Computed values

PET-MAD-S 1.6 (machine-learned potential) run on Al₅Ga₃N₄As₄ [R3m, rhombohedral] finished: stiffness matrix element C44 = 48.66 GPa, Poisson's ratio from the Hill-averaged bulk and shear moduli = 0.282, calculated Vickers hardness (empirical relation) = 8.137 GPa, longitudinal wave speed cL in a polycrystal = 6.261 km/s, vt (polycrystal) = 3.452 km/s, Debye temperature derived from elastic moduli = 454.0 K
DFT (PBEsol) run on RbHSe [P2₁/m, monoclinic] (remark: doubtful) finished: cell length a = 4.598 Å, lattice constant b = 5.332 Å